Simulation summary

- bis(1,4-di-tert-butyl-1,4-diazabutadiene)cobalt adsorbed on hydroxylated α-Al2O3(0001), with 15.3 bridging OH per nm², non-dissociative adsorption, θ = 0.73 nm⁻²: r2SCAN+rVV10 substrate deformation energy E_def,sub 0.02 eV, adsorbate preparation energy 0.07 eV, interaction energy (E_int) of the distorted fragments, adsorbate and surface -1.15 eV, nonlocal dispersion component of E_ads -0.83 eV
- MeOH adsorbed on bare α-MoO3(010), coverage 0.77 per nm², intact: r2SCAN+rVV10 substrate deformation energy E_def,sub 0.05 eV, adsorbate preparation energy 0.01 eV, interaction energy (E_int) of the distorted fragments, adsorbate and surface -0.48 eV, nonlocal dispersion component of E_ads -0.18 eV, ZPE change on adsorption 0.04 eV, top harmonic vibrational wavenumber of the adsorbate 3796 cm^-1
- benzene adsorbed on bare Si(100), with buckled dimers (p(2×2)), non-dissociative adsorption, θ = 0.85 nm⁻²: r2SCAN+rVV10 substrate deformation energy E_def,sub 1.63 eV, adsorbate preparation energy 6.57 eV, interaction energy (E_int) of the distorted fragments, adsorbate and surface -9.97 eV, nonlocal dispersion component of E_ads -0.37 eV
- bis(1-dimethylamino-2-propoxo)copper adsorbed on α-cristobalite SiO2(101) with 4.9 single silanols per nm², coverage 0.61 per nm², intact: r2SCAN+rVV10 substrate deformation energy E_def,sub 0.67 eV, adsorbate preparation energy 0.28 eV, interaction energy (E_int) of the distorted fragments, adsorbate and surface -2.87 eV, nonlocal dispersion component of E_ads -0.64 eV
- C2H6 adsorbed on hydroxylated monoclinic ZrO2(-111), with 4.5 bridging OH per nm², coverage 0.75 per nm², intact: r2SCAN+rVV10 substrate deformation energy E_def,sub 0.01 eV, adsorbate preparation energy 0.01 eV, interaction energy (E_int) of the distorted fragments, adsorbate and surface -0.40 eV, nonlocal dispersion component of E_ads -0.23 eV
- AlH3(NMe3) adsorbed on bare Cu(111), non-dissociative adsorption, θ = 1.14 nm⁻²: r2SCAN+rVV10 (remark: at best metastable, as a reacted form is lower in r2SCAN+rVV10) substrate deformation energy E_def,sub 0.07 eV, adsorbate preparation energy 0.58 eV, interaction energy (E_int) of the distorted fragments, adsorbate and surface -2.58 eV, nonlocal dispersion component of E_ads -0.48 eV
- Hf(OiPr)4 adsorbed on bare β-Mo2N(001), coverage 0.69 per nm², intact: r2SCAN+rVV10 (remark: the surface is metastable, as it has a lower form) substrate deformation energy E_def,sub 0.56 eV, adsorbate preparation energy 3.36 eV, interaction energy (E_int) of the distorted fragments, adsorbate and surface -8.70 eV, nonlocal dispersion component of E_ads -1.73 eV
- phenylamine adsorbed on an unpassivated platinum (111) surface, non-dissociative adsorption, θ = 0.94 nm⁻²: r2SCAN+rVV10 substrate deformation energy E_def,sub 0.40 eV, adsorbate preparation energy 1.89 eV, interaction energy (E_int) of the distorted fragments, adsorbate and surface -4.96 eV, nonlocal dispersion component of E_ads -0.82 eV
- CF2 adsorbate on a fluorinated m-HfO2(-111) slab, 18.3 F atoms/nm², non-dissociative adsorption, θ = 0.76 nm⁻²: r2SCAN+rVV10 (remark: the surface is metastable, as it has a lower form) substrate deformation energy E_def,sub 0.36 eV, adsorbate preparation energy 0.06 eV, interaction energy (E_int) of the distorted fragments, adsorbate and surface -1.45 eV, nonlocal dispersion component of E_ads -0.24 eV, ZPE change on adsorption 0.09 eV, top harmonic vibrational wavenumber of the adsorbate 1327 cm^-1
- CF2 adsorbed on the clean W(110) surface, non-dissociative adsorption, θ = 0.88 nm⁻²: r2SCAN+rVV10 (remark: at best metastable, as a reacted form is lower in r2SCAN+rVV10) substrate deformation energy E_def,sub 0.12 eV, adsorbate preparation energy 0.40 eV, interaction energy (E_int) of the distorted fragments, adsorbate and surface -3.31 eV, nonlocal dispersion component of E_ads -0.26 eV, ZPE change on adsorption 0.03 eV, top harmonic vibrational wavenumber of the adsorbate 903 cm^-1
- SiMe2(NMe2)2 adsorbed on hydroxylated wurtzite ZnO(10-10), with 3.0 terminal OH, 3.0 bridging OH and 3.0 H2O per nm², non-dissociative adsorption, θ = 0.75 nm⁻²: r2SCAN+rVV10 substrate deformation energy E_def,sub 0.35 eV, adsorbate preparation energy 0.16 eV, interaction energy (E_int) of the distorted fragments, adsorbate and surface -1.36 eV, nonlocal dispersion component of E_ads -0.52 eV
- HCl/β-Si3N4(10-10) adsorption system, bare surface, non-dissociative adsorption, θ = 0.76 nm⁻²: r2SCAN+rVV10 (remark: at best metastable, as a reacted form is lower in r2SCAN+rVV10) substrate deformation energy E_def,sub 0.19 eV, adsorbate preparation energy 0.01 eV, interaction energy (E_int) of the distorted fragments, adsorbate and surface -0.86 eV, nonlocal dispersion component of E_ads -0.12 eV, ZPE change on adsorption 0.06 eV, top harmonic vibrational wavenumber of the adsorbate 2758 cm^-1
- Si2H6/anatase-TiO2(101), clean surface, non-dissociative adsorption, θ = 0.86 nm⁻²: r2SCAN+rVV10 (remark: at best metastable, as a reacted form is lower in r2SCAN+rVV10) substrate deformation energy E_def,sub 0.03 eV, adsorbate preparation energy 0.02 eV, interaction energy (E_int) of the distorted fragments, adsorbate and surface -0.63 eV, nonlocal dispersion component of E_ads -0.27 eV
- MoO2Cl2 on Si0.5Ge0.5(100) where every dimer has OH on its Si atom and H on its Ge atom, these alternating sides along the row, non-dissociative adsorption, θ = 0.82 nm⁻²: r2SCAN+rVV10 (remark: one random arrangement of the alloy; at best metastable, as a reacted form is lower in r2SCAN+rVV10) substrate deformation energy E_def,sub 0.12 eV, adsorbate preparation energy 0.36 eV, interaction energy (E_int) of the distorted fragments, adsorbate and surface -1.41 eV, nonlocal dispersion component of E_ads -0.34 eV, ZPE change on adsorption 0.02 eV, top harmonic vibrational wavenumber of the adsorbate 1019 cm^-1
- HNMe2 adsorbed on bare NiAl(110), coverage 1.08 per nm², intact: r2SCAN+rVV10 substrate deformation energy E_def,sub 0.13 eV, adsorbate preparation energy 0.04 eV, interaction energy (E_int) of the distorted fragments, adsorbate and surface -1.38 eV, nonlocal dispersion component of E_ads -0.28 eV
- GaEt3 adsorbed on bare TiN(100), non-dissociative adsorption, θ = 0.86 nm⁻²: r2SCAN+rVV10 substrate deformation energy E_def,sub 0.16 eV, adsorbate preparation energy 0.70 eV, interaction energy (E_int) of the distorted fragments, adsorbate and surface -2.58 eV, nonlocal dispersion component of E_ads -0.75 eV
- NH3 on the P-dimer-terminated InP(100)-(2×2) surface with one H on each dimer, non-dissociative adsorption, θ = 0.72 nm⁻²: r2SCAN+rVV10 substrate deformation energy E_def,sub 0.12 eV, adsorbate preparation energy 0.00 eV, interaction energy (E_int) of the distorted fragments, adsorbate and surface -0.63 eV, nonlocal dispersion component of E_ads -0.13 eV, ZPE change on adsorption 0.08 eV, top harmonic vibrational wavenumber of the adsorbate 3565 cm^-1
- BF3 over Ir(111) partly covered by a (2×2) O adlayer of one-quarter monolayer in fcc threefold hollows, non-dissociative adsorption, θ = 0.98 nm⁻²: r2SCAN+rVV10 (remark: a bond of the surface opens) substrate deformation energy E_def,sub 0.86 eV, adsorbate preparation energy 2.04 eV, interaction energy (E_int) of the distorted fragments, adsorbate and surface -3.41 eV, nonlocal dispersion component of E_ads -0.27 eV, ZPE change on adsorption 0.02 eV, top harmonic vibrational wavenumber of the adsorbate 1289 cm^-1
- HfCl4 on the bare IrO2(110) surface, non-dissociative adsorption, θ = 0.83 nm⁻²: r2SCAN+rVV10 (remark: partly dissociated, with a bond stretched by over 18%; the thin slab distorts; at best metastable, as a reacted form is lower in r2SCAN+rVV10) substrate deformation energy E_def,sub 0.74 eV, adsorbate preparation energy 4.33 eV, interaction energy (E_int) of the distorted fragments, adsorbate and surface -9.59 eV, nonlocal dispersion component of E_ads -0.73 eV, ZPE change on adsorption 0.04 eV, top harmonic vibrational wavenumber of the adsorbate 365 cm^-1
- OH on GaN(0001), top Ga atoms three-quarters NH2-terminated and one-quarter NH3-terminated, non-dissociative adsorption, θ = 0.95 nm⁻²: r2SCAN+rVV10 (remark: the slab has an unscreened polarization field; at best metastable, as a reacted form is lower in r2SCAN+rVV10) substrate deformation energy E_def,sub 0.22 eV, adsorbate preparation energy 0.00 eV, interaction energy (E_int) of the distorted fragments, adsorbate and surface -0.84 eV, nonlocal dispersion component of E_ads -0.08 eV, ZPE change on adsorption 0.09 eV, top harmonic vibrational wavenumber of the adsorbate 3772 cm^-1
- W(NtBu)2(NMe2)2 adsorbed on a free monolayer of MoS2, non-dissociative adsorption, θ = 0.72 nm⁻²: r2SCAN+rVV10 substrate deformation energy E_def,sub 0.00 eV, adsorbate preparation energy 0.01 eV, interaction energy (E_int) of the distorted fragments, adsorbate and surface -0.82 eV, nonlocal dispersion component of E_ads -0.71 eV
- SiMe3F adsorbed on Ru(0001), with a quarter layer of O in hcp hollows (2×2), non-dissociative adsorption, θ = 0.99 nm⁻²: r2SCAN+rVV10 substrate deformation energy E_def,sub 0.01 eV, adsorbate preparation energy 0.05 eV, interaction energy (E_int) of the distorted fragments, adsorbate and surface -0.93 eV, nonlocal dispersion component of E_ads -0.42 eV
- atomic F adsorbed on hydroxylated rutile SnO2(110), with 4.7 terminal OH and 4.7 bridging OH per nm², surface coverage 0.78 /nm²: r2SCAN+rVV10 (remark: at best metastable, as a reacted form is lower in r2SCAN+rVV10) substrate deformation energy E_def,sub 0.86 eV, interaction energy (E_int) of the distorted fragments, adsorbate and surface -2.13 eV, nonlocal dispersion component of E_ads -0.07 eV, ZPE change on adsorption 0.04 eV, top harmonic vibrational wavenumber of the adsorbate 310 cm^-1
- SiMe3(OMe) adsorbed on bare C54-TiSi2(001), non-dissociative adsorption, θ = 0.64 nm⁻²: r2SCAN+rVV10 (remark: the thin slab distorts; the surface is metastable, as it has a lower form; at best metastable, as a reacted form is lower in r2SCAN+rVV10; a bond of the surface opens) substrate deformation energy E_def,sub 0.28 eV, adsorbate preparation energy 0.19 eV, interaction energy (E_int) of the distorted fragments, adsorbate and surface -1.65 eV, nonlocal dispersion component of E_ads -0.42 eV
- aniline adsorbed on bare monoclinic WO3(001), coverage 0.92 per nm², intact: r2SCAN+rVV10 substrate deformation energy E_def,sub 0.28 eV, adsorbate preparation energy 0.08 eV, interaction energy (E_int) of the distorted fragments, adsorbate and surface -1.93 eV, nonlocal dispersion component of E_ads -0.46 eV
- HNEtMe adsorbed on bare CoSi2(111), ending in a Si-Co-Si trilayer, non-dissociative adsorption, θ = 0.91 nm⁻²: r2SCAN+rVV10 substrate deformation energy E_def,sub 0.06 eV, adsorbate preparation energy 0.17 eV, interaction energy (E_int) of the distorted fragments, adsorbate and surface -1.80 eV, nonlocal dispersion component of E_ads -0.37 eV
- N adatom on clean Ni(111), surface coverage 1.20 /nm²: r2SCAN+rVV10 substrate deformation energy E_def,sub 0.14 eV, interaction energy (E_int) of the distorted fragments, adsorbate and surface -5.15 eV, nonlocal dispersion component of E_ads -0.11 eV, ZPE change on adsorption 0.10 eV, top harmonic vibrational wavenumber of the adsorbate 631 cm^-1
- CoCp2 adsorbed on bare Mo(110), non-dissociative adsorption, θ = 0.89 nm⁻²: r2SCAN+rVV10 (remark: partly dissociated, with a bond stretched by over 18%) substrate deformation energy E_def,sub 0.65 eV, adsorbate preparation energy 5.91 eV, interaction energy (E_int) of the distorted fragments, adsorbate and surface -10.05 eV, nonlocal dispersion component of E_ads -1.08 eV
- SiHMe3 adsorbed on 4H-SiC(0001), with one H on each top Si atom, non-dissociative adsorption, θ = 1.02 nm⁻²: r2SCAN+rVV10 substrate deformation energy E_def,sub 0.00 eV, adsorbate preparation energy 0.00 eV, interaction energy (E_int) of the distorted fragments, adsorbate and surface -0.25 eV, nonlocal dispersion component of E_ads -0.22 eV
- InCl3 adsorbed on bare Co(0001), coverage 1.19 per nm², intact: r2SCAN+rVV10 (remark: at best metastable, as a reacted form is lower in r2SCAN+rVV10) substrate deformation energy E_def,sub 0.45 eV, adsorbate preparation energy 0.95 eV, interaction energy (E_int) of the distorted fragments, adsorbate and surface -3.89 eV, nonlocal dispersion component of E_ads -0.61 eV, ZPE change on adsorption -0.01 eV, top harmonic vibrational wavenumber of the adsorbate 266 cm^-1
- NH3 adsorbate on a substrate-free MoSe2 monolayer, non-dissociative adsorption, θ = 0.66 nm⁻²: r2SCAN+rVV10 substrate deformation energy E_def,sub 0.00 eV, adsorbate preparation energy 0.00 eV, interaction energy (E_int) of the distorted fragments, adsorbate and surface -0.17 eV, nonlocal dispersion component of E_ads -0.10 eV, ZPE change on adsorption 0.02 eV, top harmonic vibrational wavenumber of the adsorbate 3587 cm^-1
- TaCl5/Ge(100)-p(2×2), clean surface with buckled dimers, non-dissociative adsorption, θ = 0.78 nm⁻²: r2SCAN+rVV10 substrate deformation energy E_def,sub 0.37 eV, adsorbate preparation energy 1.35 eV, interaction energy (E_int) of the distorted fragments, adsorbate and surface -3.49 eV, nonlocal dispersion component of E_ads -0.46 eV, ZPE change on adsorption 0.01 eV, top harmonic vibrational wavenumber of the adsorbate 393 cm^-1